Simulation summary

HSE06 on r2SCAN geometries gives a Ga atom (bonded to 4 O; 3.93 Å from the defect) at interstitial H (charge -1; as H on metal; nearest metals Zn at 1.8 Å, In at 1.8 Å, Ga at 2.6 Å, Zn at 2.9 Å and Zn at 3.0 Å) in amorphous oxide with a metal composition of In:Ga:Zn = 1:3:2 (remark: such values missed their lab check; a learned potential made the glass; usually not the lowest form at this charge; the sign means little, as η is near 1) a C_Q(⁷¹Ga) of 9.6 MHz.